First-principles data

Within HSE06//r2SCAN+rVV10, the removal of one surface atom as ZrF4(g) on fluorinated monoclinic ZrO$_2$(001), with 7.5 bridging F per nm², after replacing 3.7 O per nm² by 2 F each (1.07 nm² supercell) (remark: not checked against measurements; an upper bound) is found to have a ΔE$_{removal}$ at the most favorable site found, with any ligands drawn from the surface of 3.09 eV.

The removal of one surface atom as CuF(g) on initially bare Cu(100), after adsorbing 23.7 F per nm² (1.01 nm² cell) was studied in RPBE//r2SCAN+rVV10 (remark: not checked against measurements; a rebuilt layer, which a real surface needn't reach; an upper bound), where its ΔE$_{removal}$ at the most favorable site found, with any ligands drawn from the surface equals 1.78 eV.

Within rev-vdW-DF2//r2SCAN+rVV10, the removal of one surface atom as H2O(g) on fluorinated monoclinic HfO$_2$(001) at 7.6 bridging F per square nanometre, following adsorption of 5.7 HF per square nanometre (1.05 nm² supercell) (remark: not checked against measurements; a rebuilt layer, which a real surface needn't reach; an upper bound; the starting surface has a lower form) is found to have a ΔE$_{removal}$ at the most favorable site found, with any ligands drawn from the surface of 0.96 eV.

The removal of one surface atom as Hf(g) on bare HfN(100) (0.81 nm² cell) was studied in rev-vdW-DF2//r2SCAN+rVV10 (remark: not checked against measurements; an upper bound), where its ΔE$_{removal}$ at the most favorable site found, with any ligands drawn from the surface equals 8.72 eV.

The removal of one surface atom as NH3(g) on NH$_2$/H-terminated GaN(10-10) (NH$_2$ on every top Ga, H on every top N) with 8.1 HF nm⁻² adsorbed (0.99 nm² supercell) was studied in RPBE//r2SCAN+rVV10 (remark: not checked against measurements; an upper bound), where its ΔE$_{removal}$ at the most favorable site found, with any ligands drawn from the surface equals 0.24 eV.

Within rev-vdW-DF2//r2SCAN+rVV10, the removal of one surface atom as GeCl2(g) on Ge(100)-(2×1) passivated with one H per dimer atom, in which 6.3 H/nm² have been swapped for Cl (1.28 nm² supercell) (remark: not checked against measurements; an upper bound) is found to have a ΔE$_{removal}$ at the most favorable site found, with any ligands drawn from the surface of 2.63 eV.

Within r2SCAN+rVV10, the removal of one surface atom as H2O(g) on H-covered rutile SnO$_2$(110) at 4.7 H/nm², starting from the bare surface (1.29 nm² supercell) (remark: not checked against measurements; a rebuilt layer, which a real surface needn't reach; an upper bound; electrons probably enter the slab's conduction band, so it's sensitive to the cell and method; sensitive to the slab's thickness) is found to have a ΔE$_{removal}$ at the most favorable site found, with any ligands drawn from the surface of 1.79 eV.

The removal of one surface atom as RhCl3(g) on initially bare Rh(111), after adsorbing 5.4 Cl per nm² (0.75 nm² cell) was studied in RPBE//r2SCAN+rVV10 (remark: not checked against measurements; an upper bound; r2SCAN+rVV10's magnetism here may be an artefact), where its ΔE$_{removal}$ at the most favorable site found, with any ligands drawn from the surface equals 5.15 eV.

The removal of one surface atom as SiI(g) on Si(110):H, one H on each top Si atom, after substituting I for 4.8 H per nm² (1.25 nm² supercell) was studied in r2SCAN+rVV10 (remark: not checked against measurements; an upper bound), where its ΔE$_{removal}$ at the most favorable site found, with any ligands drawn from the surface equals 5.19 eV.

The removal of one surface atom as GeBr4(g) on rutile GeO$_2$ with 5.6 substitutions per nm² (2 Br for one O) on its originally clean (110) facet (1.07 nm² supercell) was studied in rev-vdW-DF2//r2SCAN+rVV10 (remark: not checked against measurements; a rebuilt layer, which a real surface needn't reach; an upper bound; sensitive to the slab's thickness), where its ΔE$_{removal}$ at the most favorable site found, with any ligands drawn from the surface equals 0.92 eV.

Within rev-vdW-DF2//r2SCAN+rVV10, the removal of one surface atom as CO(g) on diamond(100)-(2×1), with one H on each dimer atom, after adsorbing 1.0 O per nm² (1.01 nm² cell) (remark: not checked against measurements; a rebuilt layer, which a real surface needn't reach; an upper bound) is found to have a ΔE$_{removal}$ at the most favorable site found, with any ligands drawn from the surface of 4.39 eV.

The removal of one surface atom as SiS(g) on C54-type TiSi$_2$(001), clean and reconstructed, after S adsorption at 11.5 nm⁻² (1.57 nm² supercell) was studied in r2SCAN+rVV10 (remark: not checked against measurements; a rebuilt layer, which a real surface needn't reach; an upper bound), where its ΔE$_{removal}$ at the most favorable site found, with any ligands drawn from the surface equals 3.16 eV.